DFT results

According to PBE+D3(BJ), In2SeS (Pm) has an electron effective mass of 0.10 mₑ.
According to PW91, ScInSi2O7 (No. 5) has an electron effective mass of 0.54 mₑ.
According to LDA, Sb7AsS12 (Pm) has an electron effective mass of 0.43 mₑ.
According to GGA-PBE, an atomically thin sheet of La2O2Bi2SeS3 has an electron effective mass of 0.12 mₑ.
At the LDA level, ScAl2Ga3As6 (No. 157) shows an electron effective mass of 0.08 mₑ.
According to r2SCAN+rVV10, Bi2Te3 (R-3m) has an electron effective mass of 0.12 mₑ. Experimentally, it has an electron mass of 0.58 m_e (tetradymite, density-of-states).
At the GGA-PBEsol level, ordered Ga0.2Al0.8As0.2P0.8 (No. 82) (remark: doubtful) shows an electron effective mass of 0.32 mₑ.
At the PBE+D3(BJ) level, ordered Hf0.25Ti0.75NCl (No. 35) (remark: doubtful) shows an electron effective mass of 0.44 mₑ.
At the rSCAN level, SnGe2SeTe2 (No. 156) shows an electron effective mass of 0.25 mₑ.
At the revTPSS level, HfGeZrTiO8 (No. 3) (remark: doubtful) shows an electron effective mass of 1.23 mₑ.
At the GGA-PBE level, LuScGe2O7 (No. 5) shows an electron effective mass of 0.46 mₑ.
According to r2SCAN+D3(BJ), AgBiPCl (No. 160) (remark: doubtful) has an electron effective mass of 0.28 mₑ.
According to r²SCAN, PbCdSSe (P63mc) has an electron effective mass of 0.32 mₑ.
At the vdW-DF2 level, K2Li8TaNbO10 (P1) (remark: doubtful) shows an electron effective mass of 7.78 mₑ.
According to GGA-PBEsol, Ge2SiCN4O2 (P1) has an electron effective mass of 0.58 mₑ.
At the PBE+D3 level, ordered LuGa0.5Al0.5O3 (No. 12) shows an electron effective mass of 0.37 mₑ.
At the GGA-PBEsol level, ordered SnSe1.25S0.75 (No. 1) shows an electron effective mass of 0.20 mₑ.
According to AM05, ordered Na2Si0.5Ge0.5O3 (No. 8) has an electron effective mass of 0.47 mₑ.
According to r2SCAN+rVV10, Hf2TiSiO8 (Imm2) has an electron effective mass of 1.51 mₑ.
According to r2SCAN+D3(BJ)-ATM, ScInN2 (P3m1) has an electron effective mass of 0.22 mₑ.
According to GGA-PBE, ordered Sn0.5Si0.5HfO4 (No. 3) has an electron effective mass of 1.65 mₑ.
At the rev-vdW-DF2 level, In3Se2S (No. 8) shows an electron effective mass of 0.08 mₑ.
According to r2SCAN+D3(BJ), an atomically thin sheet of BiSbS3 (No. 8) (2 layers) has an electron effective mass of 0.32 mₑ.
According to RPBE, YInAl2O6 (No. 146) has an electron effective mass of 0.38 mₑ.